Q: What does r2SCAN meta-GGA give for Fe4SiP3 (Pm) (no spin)?
A: The bulk modulus B is 224 GPa.

Q: What does r2SCAN+rVV10 give for AuIn$_2$SnP$_3$ (P3m1)?
A: The shear elastic modulus is 19 GPa and the E is 52 GPa.